Computed values

[PBEsol on HSE06 geometries] wurtzite GaN (P6_3mc, hexagonal), Be_i-Fe_Ga pair, charge +1, spin 2, about Cs symmetry, nucleus: Ga with 4 N at 1.92 to 1.96 Å, 3.15 Å from the atom with the most spin, mean of 2 alike: ⁶⁹Ga quadrupolar coupling constant CQ = 6.28 MHz, ∫(ρ↑ − ρ↓) dV over the atom's Voronoi cell = 0.013 electrons
[PBEsol on HSE06 geometries] beta-Ga2O3 (C2/m, monoclinic), Re_Ga, charge +2, spin 1, on the Ga site with 6 O at a mean 2.00 Å, about C1 symmetry, nucleus: Ga with 6 O at 1.90 to 2.12 Å, 3.13 Å from the atom with the most spin: ⁶⁹Ga quadrupolar coupling constant CQ = 16.6 MHz, ∫(ρ↑ − ρ↓) dV over the atom's Voronoi cell = 0.018 electrons